We ran PBE+rVV10L on bcc Au (110) (4.6 Å film) (remark: doubtful: it includes the strain energy of another functional's geometry) and found that its specific surface energy is 1.01 J/m². In the lab, Au (Fm-3m) shows a mean surface energy of 1.37 J/m² (in ultra high vacuum or helium).

When a (11-20) film of TaN (about 10 Å thick, with Mo for the outermost Ta) is calculated with SCAN, the electronic DOS in a window of about ±0.2 eV centered on the Fermi energy is 0.451 states/eV per atom.

We ran optB86b-vdW on rock-salt HfC (Fm-3m) and found that its calculated band gap is 0.00 eV.

We ran PBEsol on a substitutional S impurity at the Se site in CrNiSe2 (#164) (1 in 18) and found that its energy of substitution is -0.50 eV.

When ordered HgS0.5Se0.5 (11-20) (#156) (4.2 Å film) is calculated with PET-OMAD-S (machine-learned potential), the specific surface energy is 0.14 J/m².

When neutral interstitial Ge in ordered Si0.5Ge0.375Sn0.125 (#156) (32-atom cell, from the pure elements) is calculated with PBEsol (remark: doubtful: it includes the strain energy of another functional's geometry), the formation energy is 1.63 eV.

We ran MS2 on Cd2HgS2Se (11-20) (#156) (6.4 Å film) and found that its EA is 4.33 eV.

We ran GFN1-xTB (tight binding) on ordered Bi4Te2.5Se0.5 (#10) and found that its G_VRH is 30.71 GPa, its VRH-averaged elastic modulus E is 80.63 GPa, its maximum zone-centre phonon frequency ω_max of the modelled cell is 180.4 cm^-1, its alloy formation enthalpy from the R-3m parent compounds Bi4Te3 and Bi4Se3 is 3.699 meV per atom, its Poisson's ratio (Hill) is 0.313 and its longitudinal sound velocity v_l (polycrystalline) is 3.493 km s⁻¹.

When RuPdZnPb (110) (#99) (4.6 Å film) is calculated with r²SCAN+SOC, the work function φ is 4.31 eV.

We ran HSE06@PBE on a two-dimensional crystal of ordered Hf0.5Zr0.5S2 (#10) (2 layers) and found that its EA is 4.92 eV.

When a substitutional As impurity at the Se site (next to 2 Nb and 1 W) in a sheet of NbWS2Se2 (under +1.6% of biaxial strain in its plane, 25% As) is calculated with PBE+SOC, the electronic DOS in a window of about ±0.4 eV centered on the Fermi energy is 0.531 states/eV per atom.

When the (110) surface of L10 NiFe (P4/mmm) (8.9 Å film) is calculated with PBE (remark: doubtful), the spin polarization near E_F is -60.57 %.

We ran PBE on a two-dimensional crystal of Sb2Se3 and found that its EA is 4.46 eV.

We ran rev-vdW-DF2 on a substitutional Bi impurity at the Te site in ordered CdSe0.75Te0.25 (#123) (1 in 4) and found that its electronic DOS in a window of about ±0.4 eV centered on the Fermi energy is 0.326 states/eV per atom.

We ran LDA+U on ordered Ge0.5Si0.5CrTe3 (#146) and found that its largest local magnetic moment (spin contribution) is 3.487 μB.

When a substitutional Al impurity at the Sn site in Cu2FeSnS4 (#42) (1 in 4) is calculated with PBEsol (remark: doubtful), the total spin magnetic moment of the cell is 0.188 μB and the largest local magnetic moment (spin contribution) is 2.937 μB.